ZnIn2SnO6 in R3, +1.2% [0001] uniaxial strain by DFT (PBEsol) => strain energy 0.854 meV atom⁻¹, axial stress under uniaxial loading (tensile positive) 1.899 GPa
Ga3Al2P4N in R3m by MACE-MPA-0 (machine-learned potential) => GH 39.07 GPa, E_VRH 102.1 GPa, c11 144.0 GPa, c12 67.02 GPa, c13 51.91 GPa, c33 164.4 GPa
CdAgPO4 in I-4 by AM05 => electron band mass 0.41 m_e
MgYZn2Hg in I-4m2 by vdW-DF-C09 => minimum optical phonon frequency ω_min at the Γ point (imaginary modes negative) 91.44 cm⁻¹
GaS (gallium(II) sulfide) in R-3m, -1% [0001] uniaxial strain by r2SCAN+D3(BJ) => strain energy 0.466 meV atom⁻¹, axial stress under uniaxial loading (tensile positive) -0.503 GPa
GaVO4 (gallium vanadate) in Cmcm by r2SCAN+D3(BJ)-ATM => average electronic part of the relative permittivity 4.151, directionally averaged long-wavelength refractive index 2.037
GeSnS3Te in P3m1, -1.5% biaxial strain in the (0001) plane, other dimensions held by HSE06+D3(BJ) => density of states within about 0.2 eV of the Fermi energy 0.220 states/eV per atom, strain energy 4.397 meV atom⁻¹, average in-plane stress (σxx + σyy)/2 (tensile > 0) -2.212 GPa
NbP2 (niobium diphosphide) in C2/m, under biaxial strain of -0.5% in the (001) plane by DFT (PBEsol) (remark: without LO-TO splitting) => highest Γ-point phonon frequency 440 cm⁻¹